Task: estimate the PBE result for triclinic ordered Zr₀.₂₅Hf₀.₂₅Ti₀.₅O₂ (P1̄, No. 2).
Answer: energy of formation -3.2 eV/atom